The N(O) defect (site 4 of 6) in O3V (C2/m) (1 in 24) was studied in rVV10, where its energy of substitution equals 4.5 eV. Within DFT (PBEsol), Cd substituting for Au in MnPd9Au2 (P4/mmm) (1 in 8) is found to have an energy of substitution of -0.9 eV. Within rMS-RPBEl, the Br(P) defect in PTa (I41md) (1 in 18) (remark: doubtful: it includes the strain energy of another functional's geometry) is found to have an energy of substitution of 3.5 eV. The Te(P) defect in AgCu5P (P4/mmm) (1 in 4) was studied in r²SCAN+D3(BJ)-ATM, where its energy of substitution equals 1.5 eV. Within DFT (PBEsol), the Sn(Cr) defect (8-fold site) in Cr4Te8V (P-3m1) (1 in 8) is found to have an energy of substitution of 0.5 eV. Within DFT (r2SCAN), the Sn(Sb) defect (site 3 of 3) in As2Ga6PSb3 (P1) (1 in 6) is found to have an energy of substitution of 0.7 eV. Within hybrid DFT (HSE06), the Cu(Ag) defect in AgAl7Ca2 (P-4m2) (1 in 4) is found to have an energy of substitution of 0.1 eV. Ga substituting for Pt in Sr3CoPtO6 (R-3c) (1 in 4) was studied in r²SCAN+rVV10 (remark: doubtful: it includes the strain energy of another functional's geometry), where its energy of substitution equals -3.6 eV. Within DFT (r2SCAN), the P(Se) defect in stannite-type Cu2GeSe4Zn (1 in 16) is found to have an energy of substitution of 0.7 eV. The Pd(Ag) defect (next to 3 In and 6 Sr) in AgInSr (P31m) (1 in 9) was studied in DFT (PBEsol), where its energy of substitution equals -0.7 eV. Within DFT (r2SCAN), the As(Si) defect in IrMoSi (Pnma) (1 in 8) is found to have an energy of substitution of 1.3 eV. Within DFT (PBEsol), Ag substituting for Ir (6-fold site) in Mn4Ir7Ge6 (Im-3m) (1 in 14) (remark: not the ground state) is found to have an energy of substitution of 2.1 eV. Within DFT (PBEsol), the Sn(In) defect in AuInMg (F-43m) (1 in 16) (remark: doubtful) is found to have an energy of substitution of -0.3 eV. The Sr(Y) defect in O6WY2 (P42/mnm) (1 in 8) was studied in WC (remark: doubtful: it includes the strain energy of another functional's geometry), where its energy of substitution equals 3.9 eV. Within DFT (PBEsol), the Ge(P) defect (8-fold site) in CsP3Zn4 (P4/mmm) (1 in 12) is found to have an energy of substitution of 0.9 eV. The Au(Ni) defect (6-fold site) in Ni5Pu (P6/mmm) (1 in 30) was studied in DFT (r2SCAN) (remark: doubtful), where its energy of substitution equals 0.2 eV. Within rev-vdW-DF2, the I(Te) defect in HfSe3TaTe (P3m1) (1 in 4) (remark: doubtful: it includes the strain energy of another functional's geometry) is found to have an energy of substitution of -0.7 eV. Within hybrid DFT (HSE06), the Se(Si) defect (site 1 of 2) in alpha-N4Si3 (P31c) (1 in 12) (remark: doubtful: it includes the strain energy of another functional's geometry) is found to have an energy of substitution of 8.4 eV. Within MS1, the Se(O) defect (5-fold site) in MgO6Sr2Te (C2/m) (1 in 24) (remark: doubtful: it includes the strain energy of another functional's geometry) is found to have an energy of substitution of 5.2 eV. Within DFT (PBEsol), the Te(P) defect (site 2 of 3) in P2Sr (P21/c) (1 in 24) is found to have an energy of substitution of 0.7 eV. Within DFT (PBEsol), Zn substituting for Cu in Cu2GeS2Se (Imm2) (1 in 10) is found to have an energy of substitution of -0.2 eV. The Cd(Ta) defect in 2H-S2Ta (1 in 8) was studied in HSE06+D3(BJ), where its energy of substitution equals 4.4 eV. Within SG4, the Sn(Pb) defect (next to 5 S and 1 Se) in ordered PbS0.75Se0.25 (Cmmm) (1 in 16) (remark: doubtful: it includes the strain energy of another functional's geometry) is found to have an energy of substitution of 0.2 eV. Cl substituting for Se in Sc4As3Se (Pm-3m) (1 in 4) was studied in SG4, where its energy of substitution equals 0.7 eV. Within SevenNet-l3i5 (machine-learned potential), the Ba(Sr) defect in AuCu3Sn4Sr2 (C222) (1 in 6) is found to have an energy of substitution of 0.0 eV. Within DFT (r2SCAN), Cd substituting for In (next to 4 As) in In5NAs4 (I-4) (1 in 20) is found to have an energy of substitution of 1.1 eV. Within SevenNet-l3i5 (machine-learned potential), the Cl(Se) defect in Cu3NbSeTe3 (R3m) (1 in 4) is found to have an energy of substitution of 0.2 eV. La substituting for Y in YTaN2 (P63/mmc) (1 in 8) was studied in SCAN+rVV10 (remark: doubtful: it includes the strain energy of another functional's geometry), where its energy of substitution equals 1.6 eV. C substituting for N (site 3 of 3) in B3N2P (C222) (1 in 8) was studied in DFT (PBEsol) (remark: doubtful: the cell isn't fully relaxed), where its energy of substitution equals 2.3 eV. Re substituting for Lu in LuVO4 (C2/c) (1 in 4) was studied in DFT (PBEsol) (remark: doubtful), where its energy of substitution equals 8.9 eV. A vanadium-for-Sn substitution in ζ′-Au5Sn (1 in 4) was studied in hybrid DFT (HSE06) (remark: doubtful: it includes the strain energy of another functional's geometry), where its energy of substitution equals -0.3 eV. Within SevenNet-l3i5 (machine-learned potential), the F(O) defect (site 2 of 4) in O4Sc2Zn (R3m) (1 in 16) is found to have an energy of substitution of 0.8 eV.